Calculated properties

Q: What does LDA give for CaCu3S3 [R-3]?
A: The density of electronic states g(E) within roughly 0.4 eV on either side of the Fermi level is 0.620 states/eV per atom.

Q: What does r²SCAN+SOC give for Ti3Se [I-4]?
A: The density of electronic states g(E) within roughly 0.4 eV on either side of the Fermi level is 0.777 states/eV per atom.

Task: estimate the r²SCAN+D3(BJ) result for Y4InSe2S [I4/mmm, #139].
Answer: density of electronic states g(E) within roughly 0.4 eV on either side of the Fermi level 0.270 states/eV per atom and E_mix (ref. Y4InSe3 and Y4InS3, both I4/mmm) 2.939 meV per atom

Task: estimate the HSE06 result for a neutral Nb-on-Ti antisite (site 1 of 3) in ZrTi3NbN5 [R3m] (40-atom cell) (remark: doubtful: the cells may differ in a second way, such as a distortion that only some of them made, so their differences needn't come from the stated change).
Answer: density of electronic states g(E) within roughly 0.4 eV on either side of the Fermi level 0.316 states/eV per atom